clean MgO(100), N atom (bonded to H, C and Si, and to Mg of the surface; one of 2 alike) of intact adsorbed SiH2(NHtBu)2, coverage 0.71 per nm² by r2SCAN ΔSCF on r2SCAN+rVV10 geometries (remark: not checked against measurements) => core-level N 1s binding-energy shift (relative to N bonded to H, C and Si in gaseous SiH2(NHtBu)2) -0.92 eV, initial-state part of the N 1s shift (relative to N bonded to H, C and Si in gaseous SiH2(NHtBu)2) 0.19 eV, final-state (screening) part of the N 1s shift (relative to N bonded to H, C and Si in gaseous SiH2(NHtBu)2) -1.11 eV
the transition state of the gas-phase insertion SiCl(CH3)3 + SiHCl → CH3Si(CH3)2SiHCl2, singlet path by ωB97X-D3(BJ) => magnitude of the imaginary wavenumber 250 cm^-1, total Hirshfeld charge of the reactant 1 fragment 0.10 e
a-In-Zn-O (cation ratio In:Zn = 1:1), nearest metal to an H on metal at an O vacancy holding one H (charge +1) by LAK ΔSCF on r2SCAN geometries (remark: not checked against measurements; a learned potential made the glass; without the cell's charged background, about 0.2 eV higher per unit of positive charge; some sites aren't minima in HSE06; some sites include a lasting rearrangement of the glass) => average Zn 2p binding energy shift for 14 sites occupied by Zn, with respect to the Zn average in the defect-free film 0.33 eV, Zn 2p BE shift vs. the defect-free film's Zn mean (lowest of 14 Zn sites) 0.06 eV, ΔBE(Zn 2p) relative to the Zn mean in the defect-free film (max of 14 Zn sites) 0.99 eV
reaction Ru(EtCp)2* → Ru(cyclo[C(CHCH3)CHCHCHCH])(EtCp)* + H* on Al-terminated RuAl(100) precovered with 13.6 H per nm², 1.61 nm² cell by harmonic transition-state theory on optB88-vdW//rev-vdW-DF2 (remark: the same calculation in rev-vdW-DF2 missed its lab check on clean surfaces' barriers; any barrier to entering the layer is left out; may be too fast, as any rise to the separated fragments isn't counted) => log10 of the unblocked reaction probability per gas-surface encounter at 300 °C (no blocking by the layer) 0.0
aminated monoclinic HfO2(001), with 3.8 bridging NH2 and 3.8 bridging OH per nm², reacted H2O (split into OH (on Hf) and H (on N)), coverage 0.95 per nm² by r2SCAN on r2SCAN+rVV10 geometries (remark: the surface is metastable, as it has a lower form; other products may be lower) => change in vacuum level on adsorption (after minus before) -0.44 eV
amorphous In-Ga oxide (In:Ga = 1:5), Ga atom (neighbours O at 1.83, 1.83 and 1.84 Å; H at 1.67 Å; nearest metal Ga at 2.98 Å; 1.67 Å from the defect) at an O vacancy holding one H (charge +1; as H on metal; the missing O was bonded to 3 Ga; nearest metals Ga at 1.9 Å, Ga at 2.2 Å, Ga at 2.5 Å, Ga at 3.4 Å and Ga at 3.4 Å) by DFT-r2SCAN (remark: such values missed their lab check; a learned potential made the glass; includes a lasting rearrangement of the glass; the sign means little, as η is near 1) => ⁷¹Ga quadrupolar coupling constant C_Q 12.1 MHz, quadrupole asymmetry parameter η 0.90
single I_Si substitution 2.7 Å below the Si-terminated (10-11) surface of hexagonal MoSi2 by rev-vdW-DF2 (remark: this method missed its lab check on pure metals; metastable, as a structure with a displaced host atom lies over 1 eV lower) => substitution energy of I for Si (I referenced to gas-phase HI minus ½ H2, Si to solid Si) 3.67 eV, ΔE_seg (this site minus the equivalent site at 4.5 Å depth) -0.56 eV
α-cristobalite SiO2(101) with 4.9 single silanols per nm², reaction O-Si(SiCl3)Cl2* + H2 → O-SiH(SiCl3)Cl* + HCl (co-reactant's ligand exchange; following O-H* + Si2Cl6 → O-Si(SiCl3)Cl2* + HCl; the grafted Si is bonded to one O of the surface; SiCl3 = trichlorosilyl), 1.63 nm² cell by HSE06-D3(BJ)//r2SCAN+rVV10 with a CCSD(T) cluster correction (remark: not checked against measurements) => energy change on reactant adsorption (adsorbed minus separated) -0.08 eV, reaction energy after byproduct desorption, relative to the separated reactants 0.92 eV, reaction energy from isolated reactants to adsorbed products (before desorption) 0.69 eV, E_des of the gas-phase product 0.23 eV
the reaction Ni(CH2CHCH2)(Cp)* → Ni(CH2CHCH)(Cp)* + H* on Ni/Si-terminated NiSi(111) precovered with 5.2 Cl per nm², 1.16 nm² cell by harmonic transition-state theory on r2SCAN+rVV10//rev-vdW-DF2 (remark: the same calculation in rev-vdW-DF2 missed its lab check on clean surfaces' barriers; the layer rearranges into a higher form than its reference, and a lower one may exist; the search may have missed a lower arrangement of the layer; the barrier may be too low, as DFT didn't follow the whole path; may be too fast, as any rise to the separated fragments isn't counted) => log10 of the forward rate constant in s⁻¹ at 200 °C 6.4, log10 of the forward rate constant in s⁻¹ at 300 °C 7.3, log10 of the forward rate constant in s⁻¹ at 400 °C 7.9
clean (111) surface of copper, surface Cu atom (bonded to 9 Cu, and to Co of the adsorbate; level with the adsorbate-free surface's top heavy atom; one of 3 alike) beside the adsorbed product of the step Co(C5H5)(CO)* → Co(C5H5)* + CO* (earlier: CoCp(CO)2 dissociates at its bond to CO), coverage 1.14 per nm² by RPBE ΔSCF on r2SCAN+rVV10 geometries (remark: its lab check passed, but had no case like this; may be in another magnetic state; the product may have lower forms) => Cu 2p3/2 binding energy (referenced to the Fermi level, calibrated to one measured line) 932.62 eV, Cu 2p3/2 BE shift from the substrate signal -0.19 eV
S vacancy near the interface between amorphous HfO2 and monolayer WS2, HfO2 on top, 1.5 Å into the monolayer WS2 from interface 1, at a site bonded to 3 W by HSE06+D3(BJ) (remark: one site in one model; one charge is only metastable; this method missed its lab check) => configuration coordinate displacement ΔQ for the -1/-2 transition 2.9 amu^½ Å
low-density amorphous structure of InGaZnO4 at 5.53 grams per cubic centimetre, Ga atom (bonded to 4 O; 2.93 Å from the defect) at an O vacancy with one H 2.2 Å away (charge -1; as H on metal; the missing O was bonded to 2 In and 1 Ga; the metals nearest to the vacant site are In at 1.4 Å, In at 1.9 Å, Ga at 2.9 Å, Zn at 3.0 Å and Ga at 3.1 Å) by DFT-r2SCAN (remark: such values missed their lab check; a learned potential made the glass; it may ionize in a larger cell; metals trap two of the electrons, and in HSE06 such forms are almost never as stable as charge +1) => ⁷¹Ga quadrupolar coupling constant C_Q 14.6 MHz, quadrupole asymmetry parameter η 0.35
transition state of the gas-phase protolysis Hf(N(CH3)2)4 + H2O2 → Hf(N(CH3)2)3(OOH) + HN(CH3)2, singlet path by ωB97X-D3(BJ) => magnitude of the imaginary wavenumber 705 cm^-1, total Hirshfeld charge of the reactant 1 fragment 0.10 e
single Mg_Si substitution in the top atomic plane of the Si-terminated (021) surface of C49-TiSi2, axes a < c < b by rev-vdW-DF2 (remark: the real surface would probably be partly covered by its own adatoms; metastable, as the impurity lies lower away from the site) => Mg z-coordinate relative to the top atoms of the clean slab (positive towards vacuum) 0.58 Å, off-center displacement of Mg 0.63 Å, nearest-neighbor Mg–Si distance 2.76 Å, nearest-neighbor Mg–Ti distance 3.01 Å, Bader charge on Mg 0.94 e, maximum host-atom displacement Δr_max 0.18 Å
SiH3Cl* dissociation to SiH2Cl* + H* on the (10-12) face of Si-terminated NbSi2 carrying 7.8 CH3 per nm², 1.53 nm² cell by harmonic transition-state theory on RPBE//rev-vdW-DF2 (remark: the surface itself rearranges; the layer rearranges into a higher form than its reference, and a lower one may exist; may include a further rebuilding of the surface; any barrier to entering the layer is left out) => log10 of the unblocked reaction probability per gas-surface encounter at 300 °C (no blocking by the layer) -10.3
thermal Co(iPr-amd)2–SiH4 ALD of CoSi onto a CoSi(100) slab terminated by both Co and Si, doses: 10 Pa for 2 s then 100 Pa for 10 s, with 5 s purges, iPr-amd: N,N'-diisopropylacetamidinate by a mean-field microkinetic model on rev-vdW-DF2 (worse than guessing on published processes) (remark: this model missed its lab check; growth from the precursor alone may be false; the precursor already loosens a ligand as it lands; the model has no sink for the precursor's carbon, so any that stays limits growth; no growth of CoSi, with solid SiC favoured; that may be false, as this functional puts deposition too far uphill) => net Co atom uptake per ALD cycle at 300 °C 0.00 atoms/nm², net Si atom uptake per ALD cycle at 300 °C 0.00 atoms/nm²
gaseous Rh(NMe2)2, name: bis(dimethylamido)rhodium by G0W0@ωB97X-D3(BJ)//ωB97X-D3(BJ) (remark: not checked against measurements) => negative of the energy of occupied level 13 relative to vacuum, counted from the highest, degenerate levels grouped 13.0 eV, negative of the energy of occupied level 14 relative to vacuum, counted from the highest, degenerate levels grouped 13.7 eV, negative of the energy of occupied level 15 relative to vacuum, counted from the highest, degenerate levels grouped 14.9 eV, negative of the energy of occupied level 16 relative to vacuum, counted from the highest, degenerate levels grouped 15.3 eV, negative of the energy of occupied level 17 relative to vacuum, counted from the highest, degenerate levels grouped 15.4 eV, negative of the energy of occupied level 18 relative to vacuum, counted from the highest, degenerate levels grouped 15.9 eV
otherwise bare InP(110), reaction H* + H* → H2(g) (recombinative desorption) at two bonded surface atoms (In-H and P-H), 1.47 nm² cell by r2SCAN+rVV10 => Bader charge of reacting P (TS) -0.78 e, Bader charge of reacting In (TS) 0.96 e
β-Ga2O3 [C2/m], Li on Ga's site next to a vacancy of O, charge 0, on the O site with 3 Ga at 1.84 to 1.94 Å and the Ga site with 4 O at 1.84 to 1.87 Å, atom: O with 2 Ga at 1.78 to 1.85 Å and 1 Li at 1.79 Å, 1.8 Å from the defect by r2SCAN ΔSCF (remark: such values missed their lab check) => ΔE_B(O 1s) relative to the same site in the perfect lattice -1.30 eV, O 1s core-level shift with respect to the site-averaged pristine bulk value -1.18 eV, initial-state component of the oxygen 1s XPS chemical shift, referenced to the same crystallographic site in the defect-free host -1.37 eV, ΔE_B(O 1s) due to final-state effects (vs. the same site in the pristine host) 0.07 eV
ZrHfO4 [Pc, no. 7], carbon–tantalum defect pair (C_O–Ta_Hf), polar orthorhombic phase, Hf and Zr in alternate (001) planes, charge 0, spin 1/2, on the O site with 2 Hf and 1 Zr at a mean 2.11 Å, about C1 symmetry, nucleus: Zr with 6 O at 2.04 to 2.30 Å and 1 C at 2.26 Å, 2.26 Å from the atom with the most spin by DFT-HSE06 (remark: not checked against measurements; this charge is never the stable one; the sign means little, as η is near 1) => C_Q(⁹¹Zr) 15.7 MHz, η 0.93
hydroxylated rutile SnO2(110), with 4.7 terminal OH and 4.7 bridging OH per nm², etch step *Sn + *OH + HCl(g) + H2O(g) → *Sn-Cl + H2O(g) + H2O(g) (HCl turning OH into H2O, with H2O as the proton's relay), 1.29 nm² cell by r2SCAN+rVV10 (remark: sensitive to the slab's thickness) => ΔE_ZPE of the transition state vs. separated reactants 0.23 eV, ΔE_ZPE (coadsorption of both molecules, before reaction) 0.17 eV, ZPE(separated products) − ZPE(separated reactants) 0.04 eV
zincblende ZnS, silicon-for-zinc substitution (Si_Zn) by r2SCAN with HSE06 band edges (remark: the host's gap may be too narrow) => E(2+/0) - E_VBM 2.32 eV, E_CBM - E(2+/0) 1.05 eV
atomic N adsorbed on Ru(0001) precovered with 1.3 hfac per nm², 1.59 nm² cell, hfac: hexafluoroacetylacetonate by RPBE//rev-vdW-DF2 (remark: the same calculation in rev-vdW-DF2 missed its lab check on clean surfaces; the clean surface's cell may differ in width) => coverage-induced change in adsorption energy from the clean surface (positive if weaker) -0.05 eV
2H-phase MoTe2 (P63/mmc) with 2.08% Sb-for-Te substitution (dopant concentration 5.4×10²⁰ cm⁻³), bulk layered crystal, periodic array of neutral dopants, at the undoped r2SCAN+rVV10 lattice by r2SCAN on r2SCAN+rVV10 geometries (remark: the same calculation in HSE06 missed its lab check) => spin-orbit correction to the optical mass of the rigid-band host at equal hole concentration -1 %